With r2SCAN+rVV10, we obtain for Ce2SiCl2 [R-3m, #166] an n-type DOS effective mass of 1.5 m_0, a Nc at 300 K of 4.4e+19 per cm³, a ΔE to next CB (same spin) of 0.00 eV, an effective mass of a hole (m*h) of 41 m_0, a hole density-of-states effective mass of 31 m_0 and an effective DOS Nv (T = 300 K) of 4.3e+21 per cm³.

Calculations on PbSnO4 [Cmmm] with HSE06 yield a calculated Eg^dir of 1.24 eV, a calculated fundamental gap including spin–orbit effects of 1.21 eV and a calculated SOC-corrected minimum direct gap of 1.27 eV.